Simulation summary

VSn4 in I-42m by PBEsol+DMFT -> largest lasting moment of a d shell in the paramagnet 0.886 μB, largest instantaneous moment of a d shell 2.123 μB, mass enhancement of the quasiparticles 1.600
MnNi6Hg in P-6m2 by PBEsol+DMFT -> largest lasting moment of a d shell in the paramagnet 3.712 μB, largest instantaneous moment of a d shell 3.836 μB
Mn4Co2GaSi in P-4m2, +1.2% biaxial strain in the (001) plane by PBEsol+DMFT -> largest lasting moment of a d shell in the paramagnet 2.733 μB, largest instantaneous moment of a d shell 3.081 μB
VNi in P4/mmm, +0.5% [001] uniaxial strain by PBEsol+DMFT -> largest lasting moment of a d shell in the paramagnet 0.244 μB, largest instantaneous moment of a d shell 1.909 μB, mass enhancement of the quasiparticles 1.394
LaMnSbO6 in P312, at 9 GPa by PBEsol+DMFT -> largest lasting moment of a d shell in the paramagnet 2.939 μB, largest instantaneous moment of a d shell 3.141 μB
Mn2B in I4/mcm, P = 8 GPa by PBEsol+DMFT -> largest lasting moment of a d shell in the paramagnet 0.299 μB, largest instantaneous moment of a d shell 1.954 μB, mass enhancement of the quasiparticles 1.433
Ti6Ga2N in Fm-3m by PBEsol+DMFT -> largest lasting moment of a d shell in the paramagnet 0.247 μB, largest instantaneous moment of a d shell 1.635 μB, mass enhancement of the quasiparticles 1.312
Mn2FeAl3 in P4/mmm, under biaxial strain of +2% in the (001) plane by PBEsol+DMFT -> largest lasting moment of a d shell in the paramagnet 2.190 μB, largest instantaneous moment of a d shell 2.702 μB
NiO in R3m by PBEsol+DMFT -> largest lasting moment of a d shell in the paramagnet 1.895 μB, largest instantaneous moment of a d shell 1.926 μB
VMnFeIn in F-43m by PBEsol+DMFT -> largest lasting moment of a d shell in the paramagnet 1.136 μB, largest instantaneous moment of a d shell 2.283 μB, mass enhancement of the quasiparticles 1.981
FeCoSi in Pnma by PBEsol+DMFT -> largest lasting moment of a d shell in the paramagnet 0.776 μB, largest instantaneous moment of a d shell 1.852 μB, mass enhancement of the quasiparticles 1.797
BaFeCoP2 in F222 by PBEsol+DMFT -> largest lasting moment of a d shell in the paramagnet 0.188 μB, largest instantaneous moment of a d shell 1.713 μB, mass enhancement of the quasiparticles 1.244
Mg4NiPtS8 in C2/m, +1.6% [100] uniaxial strain, lateral dimensions fixed by PBEsol+DMFT -> largest lasting moment of a d shell in the paramagnet 0.163 μB, largest instantaneous moment of a d shell 1.138 μB, mass enhancement of the quasiparticles 1.107
Ni2PtAl3 in P3m1, under biaxial strain of +0.5% in the (10-10) plane by PBEsol+DMFT -> largest lasting moment of a d shell in the paramagnet 0.106 μB, largest instantaneous moment of a d shell 0.983 μB, mass enhancement of the quasiparticles 1.216
MnCo2Ga3 in P4/mmm by PBEsol+DMFT -> largest lasting moment of a d shell in the paramagnet 2.380 μB, largest instantaneous moment of a d shell 2.858 μB
CrNi3Se2S2 in Cmm2 by PBEsol+DMFT -> largest lasting moment of a d shell in the paramagnet 0.203 μB, largest instantaneous moment of a d shell 1.958 μB, mass enhancement of the quasiparticles 1.476
RuWO5 in C2/c, on the lattice of TaWO5 by PBEsol+DMFT -> largest lasting moment of a d shell in the paramagnet 1.447 μB, largest instantaneous moment of a d shell 1.950 μB
Cu3VS3Te in R3m by PBEsol+DMFT -> largest lasting moment of a d shell in the paramagnet 0.006 μB, largest instantaneous moment of a d shell 1.750 μB
WFeRu6 in P4/mmm by PBEsol+DMFT (remark: not the ground state) -> largest lasting moment of a d shell in the paramagnet 1.168 μB, largest instantaneous moment of a d shell 2.158 μB, mass enhancement of the quasiparticles 1.617
Mg2MnSe3 in Imm2, P = 1 GPa by PBEsol+DMFT -> largest lasting moment of a d shell in the paramagnet 4.798 μB, largest instantaneous moment of a d shell 4.819 μB
CrAu4 in C2/m by PBEsol+DMFT -> largest lasting moment of a d shell in the paramagnet 4.327 μB, largest instantaneous moment of a d shell 4.413 μB
Hf4Zr2FeAs2 in Amm2 by PBEsol+DMFT -> largest lasting moment of a d shell in the paramagnet 0.301 μB, largest instantaneous moment of a d shell 1.766 μB, mass enhancement of the quasiparticles 1.093
Ti2FePd9 in P4/mmm by PBEsol+DMFT -> largest lasting moment of a d shell in the paramagnet 3.042 μB, largest instantaneous moment of a d shell 3.141 μB
Cr2PdTe6 in P-31m by PBEsol+DMFT -> largest lasting moment of a d shell in the paramagnet 3.129 μB, largest instantaneous moment of a d shell 3.387 μB
FeGaO4 in I41md, +1.6% (001) biaxial strain, out-of-plane dimension fixed by PBEsol+DMFT -> largest lasting moment of a d shell in the paramagnet 2.885 μB, largest instantaneous moment of a d shell 3.148 μB
MnPd4Cu3Ni in Fmm2, at 6 GPa by PBEsol+DMFT -> largest lasting moment of a d shell in the paramagnet 3.829 μB, largest instantaneous moment of a d shell 3.937 μB
TlCrF6 in R-3 by PBEsol+DMFT -> largest lasting moment of a d shell in the paramagnet 2.925 μB, largest instantaneous moment of a d shell 3.017 μB
Nb3Co8Pt in P3m1 by PBEsol+DMFT -> largest lasting moment of a d shell in the paramagnet 0.491 μB, largest instantaneous moment of a d shell 1.759 μB, mass enhancement of the quasiparticles 1.617
MoWO5 in C2/c by PBEsol+DMFT -> largest lasting moment of a d shell in the paramagnet 0.314 μB, largest instantaneous moment of a d shell 1.672 μB, mass enhancement of the quasiparticles 1.203
full-Heusler ZrCo2Ga, +2% (001) biaxial strain, out-of-plane dimension fixed by PBEsol+DMFT -> largest lasting moment of a d shell in the paramagnet 0.434 μB, largest instantaneous moment of a d shell 1.460 μB, mass enhancement of the quasiparticles 1.854
Fe3Ir in P63/mmc, under biaxial strain of +1.5% in the (0001) plane by PBEsol+DMFT -> largest lasting moment of a d shell in the paramagnet 0.488 μB, largest instantaneous moment of a d shell 1.933 μB, mass enhancement of the quasiparticles 1.616
RuGe4 in P3121 by PBEsol+DMFT -> largest lasting moment of a d shell in the paramagnet 0.034 μB, largest instantaneous moment of a d shell 1.430 μB, mass enhancement of the quasiparticles 1.035